First-principles data

Formula & Space group & Case & Functional & Remark & Result \\
\hline
bare Cu(111) surface & - & surface Cu atom (bonded to 9 Cu, and to Cl of the adsorbate; level with the adsorbate-free surface's top heavy atom; one of 4 alike) beside intact adsorbed MoCl5, coverage 1.14 per nm² & r2SCAN on r2SCAN+rVV10 geometries & may include a change of magnetic state & Bader charge of Cu (with the core hole, counting its charge) 0.64 e \\
gaseous ZnMe(SiCl3)⁺ & - & doublet, cation of: methyl(trichlorosilyl)zinc & ωB97X-D3(BJ) & - & zero-point energy 1.126 eV \\
RuH$_{2}$(PF$_{3}$)$_{3}$ adsorbed on the Ru(0001) surface precovered with 5.7 × 10^14 CO/cm² & - & 1.59 nm² cell & rev-vdW-DF2 & this method missed its lab check on clean surfaces; an adsorbed state may be short-lived & change in adsorption energy from the clean surface (positive if weaker) 0.27 eV \\
RuAl & Pm-3m & Ti migration by the vacancy mechanism, on Al's site, paired with a vacancy of Al & PBEsol on r2SCAN geometries & the same calculation in r2SCAN missed its lab check; the vacancy wasn't relaxed in its final electronic state & activation energy of diffusion at a fixed vacancy concentration 3.40 eV \\
the reaction C2* → 2 C* on Hf/N-terminated HfN(100) & - & - & harmonic transition-state theory on rev-vdW-DF2 & this method missed its lab check on barriers; the program warned about an electronic state & log10 of the forward rate constant in s⁻¹ (200 °C) -18.2; log10 of the forward rate constant in s⁻¹ (300 °C) -12.9; log10 of the forward rate constant in s⁻¹ (400 °C) -9.1; log10 of the backward rate constant in s⁻¹ (300 °C, per site at unit coverages) -0.8 \\
HfTe$_{3}$ & P2$_{1}$/m & r2SCAN structure, axes b < a < c & r2SCAN + SOC + Boltzmann transport with a constant relaxation time & the same calculation in r2SCAN missed its lab check on Hall coefficients for a constant mean free path; without dispersion, so weakly bound layers or chains may lie too far apart; so anisotropic that a polycrystal's value can lie far from the mean; numerically unsure, as it hardly conducts in one direction & ordinary weak-field Hall coefficient at 295 K (negative if electron-like) (averaged over directions) 1.76 ×10⁻¹⁰ m³/C \\
amorphous SiO$_{2}$ surface with OH at an areal density of 4.1 nm⁻² & - & C atom (in a molecule with no bond to the surface; bonded to 3 H and C) of intact adsorbed EtCOOH, coverage 0.69 per nm² & r2SCAN ΔSCF on r2SCAN+rVV10 geometries & not checked against measurements; one small patch, and a learned potential made the glass; the surface is metastable, as it has a lower form & core-level C 1s binding-energy shift (relative to C bonded to 3 H and C in gaseous EtCOOH) -0.96 eV; initial-state part of the C 1s shift (relative to C bonded to 3 H and C in gaseous EtCOOH) -0.09 eV; final-state (screening) part of the C 1s shift (relative to C bonded to 3 H and C in gaseous EtCOOH) -0.87 eV \\
atomic F adsorbed on Si(100)-(2×1), with one NH2 and one H on each dimer, and every NH2 on the same side of the row & - & coverage 0.85 per nm² & r2SCAN+rVV10 & a bond of the surface opens & vacuum level shift on adsorption -0.09 eV; magnitude of the adsorbate's Hirshfeld spin moment 0.00 μB \\
planar-constrained hexagonal h-GaN with 25% of the cations replaced by Sc & - & clamped to the wurtzite phase's (0001) plane at -2% biaxial strain, one quasi-random Ga36Sc12N48 cell & r2SCAN+rVV10 & - & volume per cation site 22.83 Å³; c/a ratio 1.607; mean in-plane stress (positive if tensile) -29.4 GPa \\
substitutional Cu at the Rh site 0.2 Å below the Al/Rh-terminated RhAl(110) surface & - & - & rev-vdW-DF2 & this method missed its lab check on pure metals & substitution energy (Cu taken from solid Cu, Rh returned to solid Rh) 1.08 eV; segregation energy (from the like site 4.3 Å deep, negative if this site is favored) -0.90 eV \\
bare Mo(110) versus amorphous Si3N4 with 4.3 NH2 and 4.3 NH per nm² & - & initial uptake of bis(acetylacetonato)dioxomolybdenum after the inhibitor aniline (100 Pa; a full layer wherever it stays), precursor at 10 Pa & transition-state theory on optB88-vdW//r2SCAN+rVV10 (no better than guessing on published processes) & r2SCAN+rVV10 missed its lab check on sticking probabilities; first steps on ideal surfaces, not a film's selectivity; one patch of a glass that a learned potential made; the slab has a lower form; this approach missed its lab check on selectivity; uptake on Mo(110) is rough; uptake on Si3N4 may be too low & log10 of the uptake rate on Mo(110) over that on Si3N4 (250 °C) -5.3 \\
SiI$_{2}$CH$_{3}$(ads) → CH$_{3}$(ads) + SiI$_{2}$(ads) on C49-TiSi$_{2}$(021) (Si termination, a < c < b) & - & - & rev-vdW-DF2 & not checked against measurements; an adsorbate has partly split & reaction energy (each species adsorbed separately) -0.39 eV \\
unsupported (112) nanosheet comprising 5 cationic layers of t-ZrO$_{2}$ (P42/nmc) & - & indexed on a 3.6 × 3.6 × 5.2 Å cell, bare, held to its symmetry & one-shot HSE06 on r2SCAN+rVV10 orbitals and geometries & not checked against measurements; keeps its phase only while its symmetry is held; the k-mesh can miss a band edge & electron affinity (from the bulk band edge, mean of both faces) 1.47 eV \\
surface-bound HN(CH$_{3}$)$_{2}$ on silicon-terminated NbSi$_{2}$(10-12) & - & - & detailed balance with unit sticking on RPBE//rev-vdW-DF2 & the same calculation in rev-vdW-DF2 missed its lab check on binding energies & log10 of the desorption rate constant in s⁻¹ (200 °C) 12.8; log10 of the desorption rate constant in s⁻¹ (300 °C) 13.4; log10 of the desorption rate constant in s⁻¹ (400 °C) 13.8 \\
missing oxygen atom in amorphous Ga-Zn oxide with an Ga-to-Zn atomic ratio of 2:1 & - & 168-atom sample no. 7 & HSE06 (relaxed in HSE06) + transition-state theory with r2SCAN prefactors & a learned potential made the glass; not checked against measurements; corrected for the glass's own relaxation & log10 of the defect's diffusivity in cm²/s (charge +2, at 100 °C) -25.0; log10 of the defect's diffusivity in cm²/s (charge +2, at 200 °C) -20.0; log10 of the defect's diffusivity in cm²/s (charge +2, at 300 °C) -16.7; log10 of the defect's diffusivity in cm²/s (charge +2, at 400 °C) -14.5 \\
gaseous SiHF2Br⁻ & - & doublet, anion of: bromodifluorosilane & ωB97X-D3(BJ) & - & Br-Si-H angle 92 degrees; F-Si-F angle 97 degrees; smallest F-Si-H angle 98 degrees; largest F-Si-H angle 106 degrees \\
vitreous AlN & - & one Kr atom, at one cell's lowest site, centred 2.5 Å from the nearest atom of the undisturbed glass, closest contact Kr to Al 2.61 Å & r2SCAN on r2SCAN+rVV10 geometries & not checked against measurements; a learned potential made the glass & solution energy (from the free gas, negative if bound) 2.87 eV \\
hydroxyl-covered monoclinic HfO$_{2}$(-111) with OH densities of 2.3 nm⁻² (terminal) and 2.3 nm⁻² (bridging) & - & surface O atom (bonded to H and Hf, and to Hf of the adsorbate; 0.3 Å above the adsorbate-free surface's top heavy atom) beside the adsorbed product of the step O-HfI3* + H2O → O-HfI2(OH)* + HI (earlier: HfI4 binds at O-H and loses I as HI), coverage 0.76 per nm² & r2SCAN+rVV10 & the product may have lower forms & bond length O-H 0.96 Å; bond length O-Hf 2.23 Å; bond length O-Hf (to the adsorbate) 2.09 Å \\
Si$_{2}$ON$_{2}$ & Cmc2$_{1}$ & vanadium-for-silicon substitution & G₀W₀@r2SCAN + r2SCAN relaxation energies & less sure for a partly filled d or f shell; the host's gap may be too narrow; not converged with the cell's size; not checked against measurements & transition level above valence band (+1/0) 2.40 eV \\
the gas-phase dissociative ionization e⁻ + SiCl4(NHMe2) → SiCl3(NHMe2) + Cl⁺ + 2 e⁻ & - & - & PBE0-D3(BJ)//ωB97X-D3(BJ) & not checked against measurements & thermochemical threshold energy at 0 K 17.06 eV \\
reaction AlH(N(CH3)2)* → Al(N(CH3)2)* + H* on Al-terminated θ-CuAl2(001) & - & - & RPBE//rev-vdW-DF2 & this method puts whole depositions too far uphill & reaction energy (each species adsorbed separately) 0.40 eV \\
polar orthorhombic (Pca21) HfO2 with Mg on 3.12% of the cation sites and compensating vacancies on 1.56% of the O sites & - & (001) film at -1% biaxial strain, one quasi-random Hf31MgO63 cell & r2SCAN+rVV10 & not checked against measurements & mean static permittivity (at fixed strain) 20.0; static permittivity normal to the film (at fixed strain) 21.2; mean optical permittivity 4.67; static permittivity along the long axis a (at fixed strain) 17.8; static permittivity along b (at fixed strain) 21.0; static permittivity along the polar axis c (at fixed strain) 21.2 \\
one N atom replacing one O atom in amorphous In-Ga-Zn oxide (In:Ga:Zn atomic ratio 4:1:1) & - & at an O site originally bonded to Ga at 1.82 Å, In at 2.11 Å, In at 2.17 Å, Fermi level at the conduction band minimum, against ½N2 and ½O2 & HSE06 & a learned potential made the glass; not checked against measurements, and a related check on crystals missed; one site in one model & formation energy (charge +1) 5.59 eV; formation energy (charge -1) 4.45 eV \\
MoHCp(CO)2 adsorbed on Mo(110) & - & - & rev-vdW-DF2 & some starts fell apart, so it may be short-lived & shortest bond from adsorbate Mo to surface Mo 2.76 Å; shortest bond from adsorbate C to surface Mo 2.17 Å; shortest bond from adsorbate O to surface Mo 2.12 Å; shortest bond from adsorbate H to surface Mo 1.99 Å; longest Mo-C bond length within the adsorbate 2.35 Å; longest C-C bond length within the adsorbate 1.43 Å \\